| Crystal | Symmetry | System | Functional | Remark | Result | experiment |
|---|---|---|---|---|---|---|
| (110) Al surface | - | 8.5 Å film | PBEsol | - | surface energy 1.2 J/m² | Al (Fm-3m): mean surface energy 1.14 J/m² (in ultra high vacuum or helium) |
| monoclinic ordered Ta0.5Nb0.5C | C2/m, monoclinic | - | PBEsol | - | lattice constant a 10.42 Å; lattice constant b 3.142 Å; lattice constant c 5.447 Å; density 11.26 g/cm³; mean distance to the nearest neighbour 2.216 Å; β of the conventional cell 100.0 ° | - |
| trigonal ordered InP0.5As0.5 | P3m1, trigonal | - | PBEsol | - | volume 27 Å³ per atom | - |
| (001) monoclinic ordered Ge0.5Si0.5O2 surface | P2_1, monoclinic | 21.4 Å film | LDA | - | electron affinity 5.9 eV | - |
| epsilon-InSe | P-6m2 | Bi substituting for Se (site 1 of 2), 6.25% Bi | PBE+D3(BJ) | doubtful | net spin moment of the cell 0.303 μB; largest spin moment on one atom 0.018 μB | - |
| monoclinic ordered Ga0.4Al0.6As0.6Sb0.4 | Cm, monoclinic | - | PBE | - | volume 26 Å³ per atom | - |
| (010) monoclinic Ga2Se3 surface | - | 11.7 Å film | PBE0@PBE | - | calculated band gap 2.9 eV | bulk Ga2Se3 (β, Cc): band gap 1.96 eV (300 K, indirect, electroabsorption) |
| (100) orthorhombic ordered PtGe0.5Si0.5 surface | Pmma, orthorhombic | 7.5 Å film | PBE | - | surface energy 0.6 J/m² | - |
| (100) triclinic WHfO4 surface | P-1, triclinic | 10.0 Å film | r2SCAN | - | electron affinity 3.3 eV | - |
| hexagonal WTaS2Se2 | P-6m2, hexagonal | neutral S_Se defect, 24-atom cell | PBEsol | - | density of states within about 0.4 eV of the Fermi level 0.354 states/eV per atom | - |
| cubic In2CuO4 | Fd-3m, cubic | neutral O_i defect, 28-atom cell | r2SCAN | doubtful | density of states within about 0.4 eV of the Fermi level 0.209 states/eV per atom; spin polarisation near the Fermi level -69.86 %; net spin moment of the cell 1.994 μB; largest spin moment on one atom 0.668 μB | - |
| GeTe | - | Sb_Ge defect in a sheet, 12.5% Sb | PBEsol | - | work function 3.7 eV | - |